First-principles data

Calculations on the reaction MoOF3* + H2 → MoHOF2* + HF on methylated amorphous SiO2 (a model of SiOCH), with 2.8 Si-CH3 and 1.4 OH per nm², carrying the product of O-H* + MoOF4 → O-MoOF3* + HF (1.45 nm² cell) with r2SCAN+rVV10 (remark: one patch of a glass that a learned potential made; the reference surface relaxed to a lower form; the slab may have a lower form) yield a length of the new Mo-H bond in the product of 1.70 Å.
With r2SCAN+rVV10, we obtain for the reaction MoOF5* + H2 → MoHOF4* + HF on MoF5* + F* on a-HfO2 (from MoF6, 6.7 OH/nm², one O moved from the surface to Mo on relaxation) (lateral cell area: 1.19 nm²) (remark: one patch of a glass that a learned potential made; the precursor's own reaction is doubtful) a length of the new Mo-H bond in the product of 1.72 Å.